As1 Na3 S3 (R3c) by PBEsol → lowest optical phonon at the zone centre (negative if imaginary) 72.62 cm⁻¹, mean electronic relative permittivity 4.854, long-wavelength refractive index (mean over directions) 2.203, birefringence (extraordinary less ordinary index) -0.096
Mo2 O11 Ta2 (R3̄m) by PBE+D3(BJ) → lowest optical phonon at the zone centre (negative if imaginary) 14.31 cm⁻¹
glaserite K₃NaS₂O₈, at 5 GPa by PBEsol → lowest optical phonon at the zone centre (negative if imaginary) 61.82 cm⁻¹, mean electronic relative permittivity 2.493, long-wavelength refractive index (mean over directions) 1.579, birefringence (extraordinary less ordinary index) 0.021; vs experiment: K3NaS2O8 (glaserite, P-3m1) at ambient pressure: refractive index = 1.499 (at 589 nm, along c, 298 K), size of the birefringence = 0.006
Co2 Fe2 Pd3 (I4mm) by EAM (force field) → lowest optical phonon at the zone centre (negative if imaginary) 78.45 cm⁻¹
Co1 Lu1 Mn1 O4 (R3m) by PET-OMat-S (machine-learned potential) → lowest optical phonon at the zone centre (negative if imaginary) 89.64 cm⁻¹
ordered Sn₀.₃₇₅Si₀.₆₂₅ (Cmm2) by GFN1-xTB (tight binding) → lowest optical phonon at the zone centre (negative if imaginary) 36.66 cm⁻¹
1T-SnSe2 (P-3m1) by LDA → lowest optical phonon at the zone centre (negative if imaginary) 127.6 cm⁻¹
Pb1 Se2 Ta1 (P6̄m2), uniaxial strain ε = -2% along [112̄0] by PBEsol → lowest optical phonon at the zone centre (negative if imaginary) 20.23 cm⁻¹
SnPbSi6 (R3m) by PBEsol → lowest optical phonon at the zone centre (negative if imaginary) 45.15 cm⁻¹
Hg1 Mg2 Se1 Te2 (I4̄m2) by PBE → lowest optical phonon at the zone centre (negative if imaginary) 28.46 cm⁻¹
Ge1 Hf2 O6 (P3̄m1) by MACE-MPA-0 (machine-learned potential) → lowest optical phonon at the zone centre (negative if imaginary) -89.48 cm⁻¹
2H-Si₀.₅Ge₀.₅ by PBE → lowest optical phonon at the zone centre (negative if imaginary) 71.56 cm⁻¹
Pt6ZnIn (P4/mmm) by MACE-MPA-0 (machine-learned potential) → lowest optical phonon at the zone centre (negative if imaginary) 57.24 cm⁻¹
Bi2 Se1 Te2, two-dimensional crystal, +2.4% in-plane biaxial strain by PBE → lowest optical phonon at the zone centre (negative if imaginary) 33.36 cm⁻¹
Ca1 O6 Pb1 Sn1 Zr1 (F4̄3m) by MACE-MPA-0 (machine-learned potential) → lowest optical phonon at the zone centre (negative if imaginary) -203.6 cm⁻¹
Nb2CO (R-3m) by SevenNet-l3i5 (machine-learned potential) → lowest optical phonon at the zone centre (negative if imaginary) 108.7 cm⁻¹
B2NAs (P-4m2), on the lattice of B2NP by PW91 → lowest optical phonon at the zone centre (negative if imaginary) 308.7 cm⁻¹
Ti2CN (P4/mmm), +1.6% uniaxial strain along [100] by PBE → lowest optical phonon at the zone centre (negative if imaginary) 283.5 cm⁻¹
As1 O10 P4 Ta1 (Pc) by MACE-MPA-0 (machine-learned potential) → lowest optical phonon at the zone centre (negative if imaginary) 48.67 cm⁻¹
C (Fd3̄m), biaxially strained by -1.5% in the (001) plane by PBE → lowest optical phonon at the zone centre (negative if imaginary) 1317 cm⁻¹, mean electronic relative permittivity 5.820, long-wavelength refractive index (mean over directions) 2.412, birefringence (extraordinary less ordinary index) 0.044; vs experiment: unstrained C (diamond, Fd-3m): electronic permittivity = 5.5 (table mostly at 300 K), refractive index = 2.42 (visible light); unstrained C (graphite, P63/mmc): size of the birefringence = 0.5 (single crystal)
Eu1 O6 Sr1 Ti2 (I4̄2m) by MACE-MPA-0 (machine-learned potential) → lowest optical phonon at the zone centre (negative if imaginary) -42.03 cm⁻¹
wurtzite GaAs (P6₃mc), +1.5% biaxial strain parallel to (0001), zero out-of-plane strain by RPBE → lowest optical phonon at the zone centre (negative if imaginary) 54.47 cm⁻¹
Se2 Zr1 (P3̄m1), uniaxial strain ε = -4.5% along [112̄0] by LDA → lowest optical phonon at the zone centre (negative if imaginary) 116.4 cm⁻¹
ilmenite-type LiNbO₃ (R3̄) by PBEsol → lowest optical phonon at the zone centre (negative if imaginary) 168.2 cm⁻¹